Calculated properties

Calculations on SiHCl3 + SiH2Cl2 → SiHCl2SiHCl2 + HCl (silylation, gas phase) with CCSD(T)//ωB97X-D3(BJ) (remark: not checked against measurements) yield a ΔH‡ (298 K, singlet path, vs. separated reactants) of 272.9 kJ mol⁻¹.
With LDA on rescaled PBEsol geometries, we obtain for the [011]-oriented step edge on the (100) face of Ir (iridium) (Fm-3m, #225) (unreconstructed, one layer high, from the vicinal (7 -1 1) surface with terraces 9.5 Å wide) (remark: such dipoles came out smaller than the few measured ones) an electric dipole moment of one repeat length of step (positive for work function change ΔΦ < 0) of 0.078 D.
Calculations on Si-O scission by HOAc (aqueous, SiO2 modeled as the cluster Si(OH)3-OSi(OH)3) (3 further explicit waters, etchant at 1 mol/L, associative path) with ωB97M-V/SMD//B3LYP-D4 (remark: this method missed its lab check) yield an electronic energy change on forming the reactant complex from the isolated reactants of -63.3 kJ mol⁻¹, a TS1 electronic energy relative to the free reactants (Si-O bond forms) of -17.1 kJ mol⁻¹, an electronic energy of the first intermediate (adduct) relative to the separated reactants of -22.8 kJ mol⁻¹, a ΔE(TS2, H transfer) relative to separated reactants of -3.3 kJ mol⁻¹, an Eel(INT2, adduct) − Eel(separated reactants) of -11.0 kJ mol⁻¹ and a ΔE(TS3, Si–O cleavage) relative to isolated reactants of 1.9 kJ mol⁻¹.
With RPBE//r2SCAN+rVV10, we obtain for the ligand transfer F* + Si(CH3)4 → CH3* + SiF(CH3)3, which hands CH3 to a top In atom (originally bonded to 6 F) on InF3 (01-12) surface (1.17 nm² cell) (remark: not checked against measurements) a reactant adsorption energy before reaction (negative means binding) of 0.29 eV, an energy of the separated products relative to the separated reactants of -0.17 eV, a reaction energy from the separated reactants to the adsorbed products, before desorption of -0.21 eV and a product desorption energy of 0.04 eV.
With rev-vdW-DF2, we obtain for NH2NH on Cp-precovered Mo(110) (2.3 Cp/nm²) (1.75 nm² cell) (remark: this method missed its lab check on clean surfaces) a reaction energy of formation from gaseous NH3 and gaseous H2 of -0.12 eV.
With r2SCAN on r2SCAN+rVV10 geometries, we obtain for a free-standing (001) film of 4 cation layers cut from tetragonal (P42/nmc) HfO2 (indexed on a 3.6 × 3.6 × 5.2 Å cell, bare) (remark: not checked against measurements) an energy of the uncleaved crystal above the bulk monoclinic phase (space group P21/c) of 147.5 meV per cation.
Calculations on Co substituting for In (Co_In) in bixbyite diindium trioxide (Ia-3, #206) (in its lowest form at each charge) with r²SCAN (remark: the supercell may bias an open shell's anisotropy; not checked against measurements) yield a lowest (most negative or least positive) strain derivative of the formation energy among defect orientations, (001) biaxial tension, q = 0 of 78 meV/%, a maximum dE_f/dε over defect orientations for biaxial tensile strain in the (001) plane, charge state 0 of 85 meV/%, a lowest slope of formation energy vs. tensile strain among defect orientations, uniaxial stress along [110], charge 0 of 22 meV/% and a highest slope of formation energy vs. tensile strain among defect orientations, uniaxial stress along [110], charge 0 of 36 meV/%.
With r2SCAN+rVV10, we obtain for the reaction Ti-O + HF → Ti-F + H-O of one molecule with one Ti-O bond in TiO2 (amorphous) (at one 1.79 Å bond picked for a low product, with the attacked Ti bonded to 5 O, and the leaving O to 2 Ti at an angle of 138° to the bond) (remark: barely checked against measurements; a learned potential made the glass; other bonds change too; probably about 0.2 eV too low, to judge by coupled cluster on molecules; the search is unsure in glasses with a metal; the attacked bond doesn't fully break) an ETS (vs. free gas + empty glass) of 0.25 eV and an activation barrier ΔE‡ referenced to the molecule's most stable precursor state at the bond of 0.62 eV.
Calculations on the band of the scissor of NH2 bonded to Al (6 modes per cell) on AlN(10-10) fully covered with Al–NH2 and N–H groups (one adsorbate per top-layer Al or N) (0.9 nm² cell) with r2SCAN+rVV10 (remark: not checked against measurements) yield an IIR per cell (E ⊥ surface) of 110 km/mol.
With HISS, we obtain for interstitial Fe (Fe_i) in α-quartz silicon(IV) oxide (net spin 3 μB at charge +1 and 4 μB at charge 0, in a metastable form at charge +1) (remark: one vibration describes it poorly; from an extrapolated curve; such values missed their lab check) a Huang–Rhys factor in charge state 0, starting from the geometry of charge state +1 of 100.
Calculations on an ordered monolayer of the phosphonic acid C10H6F17O3P (R-PO(OH)2 → RPO3H* + ½ H2, R = 1H,1H,2H,2H-perfluorodecyl) on clean Ag(111) (3.47 molecules per nm², 1 per cell) with optB88-vdW on rev-vdW-DF2 geometries (remark: not checked against measurements; noisy by about 0.05 eV) yield a Φ_bare of 4.82 eV.
With r²SCAN, we obtain for an O atom (bonded to 1 In and 2 Ga; 3.83 Å from the defect) at an O vacancy holding two H (charge +2; as one H on metal and a hydroxyl; the missing O was bonded to 3 In and 1 Zn; nearest metals In at 2.0 Å, Zn at 2.1 Å, In at 2.3 Å, In at 2.7 Å and Ga at 3.1 Å) in non-crystalline In–Ga–Zn oxide with [In]:[Ga]:[Zn] = 4:2:3 (remark: such values missed their lab check; a learned potential made the glass; the sign means little, as η is near 1) a C_Q (e²qQ/h) of ¹⁷O of -4.47 MHz and an EFG asymmetry parameter η of 1.
Calculations on a pair made of interstitial O and interstitial N (O_i–N_i) in 4H-carborundum (4H polytype, charge +2, spin 1/2, about Cs symmetry, nucleus: Si with 4 C at 1.86 to 1.97 Å, 2.81 Å from the atom with the most spin, mean of 2 alike) with DD-PBE0 on HSE06 geometries yield a spin-up minus spin-down electron count in the atom's Voronoi cell of 0.042 electrons.
Calculations on the gas-phase reaction TeH(NiPr2) → TeH(NHiPr) + propene with ωB97M(2)//PBE0-D3(BJ) (remark: not checked against measurements) yield a 298 K reaction enthalpy of 68.4 kJ mol⁻¹.
Calculations on an O atom (bonded to 2 In and 1 Zn at 2.03 to 2.08 Å) in non-crystalline In–Ga–Zn oxide with [In]:[Ga]:[Zn] = 1:1:2 (defect-free, quenched sample 4) with r2SCAN with semicore states (remark: such values missed their lab check; a learned potential made the glass) yield a C_Q (e²qQ/h) of ¹⁷O of 5.25 MHz.
With rev-vdW-DF2, we obtain for a single Sb-for-Si substitution 0.6 Å beneath the terminating Ni layer of δ-Ni2Si(100) (axes b < a < c, Sb relaxes off the site) (remark: this method missed its lab check on pure metals; the clean slab may be magnetic) a substitution energy of Sb for Si (Sb referenced to gas-phase SbH3 minus 3/2 H2, Si to solid Si) of -1.52 eV.
Calculations on one H2 molecule in organosilicate glass (SiCOH) with one methyl group to each Si (modelled as Si22C22O33H66) (at one cell's bottleneck, centred 1.32 Å from the nearest atom of the undisturbed glass, closest contact H to H 2.02 Å) with rev-vdW-DF2 on r2SCAN+rVV10 geometries (remark: not checked against measurements; the glass is a bond-switching model) yield an energy barrier for permeation from the gas phase to the highest saddle point on the most favourable path through the glass of 0.32 eV and an activation energy for diffusion, from the most stable site to the top of the easiest path through the glass of 0.41 eV.
With scalar-relativistic r2SCAN, we obtain for an isolated Se⁰–Ru⁰ atom pair (lowest electronic state found, spin-unrestricted) a 2M_S at R = 0.35 Å of 0.00, a 2M_S at R = 0.4 Å of 0.00, a 2M_S at R = 0.45 Å of 0.00, a 2M_S at R = 0.5 Å of 2, a 2M_S at R = 0.6 Å of 2 and a 2M_S at R = 0.7 Å of 2.
With r2SCAN with semicore states, we obtain for an O atom (bonded to 1 In and 2 Ga at 1.86 to 2.12 Å) in InGaZnO4 in a low-density amorphous state at 4.75 g/cm³ (defect-free, quenched sample 1) (remark: such values missed their lab check; a learned potential made the glass) a C_Q (e²qQ/h) of ¹⁷O of 5.04 MHz.
Calculations on the band of the symmetric Si-H stretch of SiH3 bonded to Si (one mode per cell) at the reacting site after the step SiH4(g) → SiH3* + H* (at the two atoms of one dimer (bare Si and bare Si)) on bare silicon (001) surface with a 2×1 reconstruction (2.4 nm² cell) with PBEsol (remark: not checked against measurements; the product may have lower forms) yield an IIR per cell (E ⊥ surface) of 12 km/mol.
Calculations on Cl/Ti5Si3(0001) adlayer system with atomic Cl on the mixed Si/Ti termination (1.44 nm² cell) with optB88-vdW//rev-vdW-DF2 (remark: not checked against measurements; its magnetic state may differ from rev-vdW-DF2's; the program warned about an electronic state) yield an average formation energy per adsorbate at a coverage of 2.8 nm⁻², relative to gas-phase Cl2 of -3.31 eV and an average formation energy per adsorbate at a coverage of 11.1 nm⁻², relative to gas-phase Cl2 of -2.01 eV.
Calculations on the reaction Ti(NH)Cl* → Ti(NH)* + Cl* on N/Ti-terminated TiN(100) with optB88-vdW//rev-vdW-DF2 (remark: this method puts whole depositions too far uphill) yield a reaction energy at infinite separation of the adsorbed species of 1.44 eV.
Calculations on an O atom (bonded to 2 In and 1 Zn; 3.07 Å from the defect) at an O vacancy (charge 0; the missing O was bonded to 1 In and 3 Zn; nearest metals In at 1.7 Å, Zn at 2.0 Å, Zn at 2.3 Å, Zn at 2.5 Å and Zn at 3.4 Å) in non-crystalline In–Ga–Zn oxide with [In]:[Ga]:[Zn] = 3:1:2 with HSE06 on r2SCAN geometries (remark: such values missed their lab check; a learned potential made the glass; it may ionize in a larger cell) yield a C_Q (e²qQ/h) of ¹⁷O of 5.53 MHz.
Calculations on EtOH adsorbed on bare GaAs(110) (coverage 0.74 per nm², intact) with r2SCAN+rVV10 yield a total Bader charge summed over the adsorbate atoms, net of nuclear charge of 0.01 e and a ΔE_vac on adsorption of -0.62 eV.
Calculations on an isolated Sc⁰–Xe⁰ atom pair (lowest electronic state found, relative to the separate atoms) with scalar-relativistic PBE0 (remark: not checked against measurements) yield a two-body interaction energy at 3.25 Å separation of 0.190 eV, a two-body interaction energy at 3.5 Å separation of 0.104 eV and a two-body interaction energy at 3.75 Å separation of 0.052 eV.
With CCSD(T)//ωB97X-D3(BJ), we obtain for the electron-impact fragmentation of RhO2 gas into the cation RhO⁺ and the atomic anion O⁻ (remark: not checked against measurements; some of this molecule's thresholds have a large triples correction) a thermodynamic threshold energy at 0 K of 11.94 eV.
Calculations on an adlayer of OH on Mo/Si-terminated tetragonal MoSi2(110) (1.25 nm² cell) with rev-vdW-DF2 (remark: not checked against measurements; at best metastable in rev-vdW-DF2; lies above a mixture of thinner and denser layers in rev-vdW-DF2) yield a ΔEf per adsorbate at 12.0 nm^-2 vs. H2O(g) and H2(g), mean of -0.66 eV.
With r2SCAN+rVV10, we obtain for an inhibitor layer of bis(dimethylamino)dimethylsilane (bound by SiMe2(NMe2)2 + H* → SiC4H12N* + C2H7N) on a-Ta2O5 with a surface OH coverage of 4.7 per nm² (1.27 nm² cell) (remark: this method missed its lab check on layers' densities and losses; one patch of a glass that a learned potential made; the slab has a lower form) an incremental reaction energy per molecule from 0 to 0.8 molecules per nm² of -1.68 eV, an incremental reaction energy per molecule from 0.8 to 1.6 molecules per nm² of -1.56 eV, an incremental reaction energy per molecule from 1.6 to 2.4 molecules per nm² of -0.95 eV, an incremental reaction energy per molecule from 2.4 to 3.1 molecules per nm² of -0.80 eV and an incremental reaction energy per molecule from 3.1 to 3.9 molecules per nm² of 0.53 eV.
Calculations on a Zn atom (bonded to 4 O; to 5 O without the defect; 2.37 Å from the defect) at an O vacancy holding two H (charge 0; as two H on metals; the missing O was bonded to 1 In and 2 Zn; nearest metals Zn at 2.2 Å, In at 2.2 Å, Zn at 2.4 Å, In at 2.9 Å and Zn at 3.2 Å) in non-crystalline In–Ga–Zn oxide with [In]:[Ga]:[Zn] = 2:1:3 with r²SCAN (remark: not checked against measurements; a learned potential made the glass; with the core hole its sign may differ) yield an initial-state contribution to the Zn 1s binding energy shift from the average over Zn atoms in the defect-free film of 0.37 eV and a Zn 1s BE shift (initial state only, same atom, defective minus pristine) of 0.92 eV.
Calculations on a polar tetragonal (P4mm) PbTiO3(001) slab between the (001) faces of two short-circuited platinum electrodes (17 cation planes thick, ending in PbO, fcc Pt strained to fit the film, single domain, with Ba in place of all the outermost cations at its top interface) with PBEsol with a finer k-mesh on r2SCAN+rVV10 geometries (remark: not checked against measurements; an interface reacted) yield a net energy change on reversing the polarization from down to up of 0.06 J/m2.
With r²SCAN, we obtain for an O vacancy in amorphous In-Ga-Zn oxide (In:Ga:Zn = 2:1:1) (32 sampled sites that can trap electrons, Fermi level at the conduction band minimum) (remark: a learned potential made the glass; not checked against measurements) a percentage of sites whose stable charge state is +2 of 94 % and a percentage of sites whose stable charge state is 0 of 6 %.
With r²SCAN, we obtain for a pair made of a N monovacancy and a Si-on-N antisite defect (V_N–Si_N) in β-trisilicon tetranitride (P6_3/m, #176) (on the N site with 3 Si neighbours at a mean 1.73 Å and the N site with 3 Si neighbours at a mean 1.74 Å, net spin 0 μB at charge 0 and 1 μB at charge -1, in a metastable form at charge -1) (remark: one charge is never the lowest (negative U); such barriers missed their lab check, and real ones can be far lower) a height of the crossing point above the initial-state minimum in the configuration coordinate diagram, electron capture at q = 0 of 0.58 eV, an Eb (Marcus), electron capture, q = 0 of 0.48 eV and a Marcus barrier for hole capture in charge state -1 of 1.89 eV.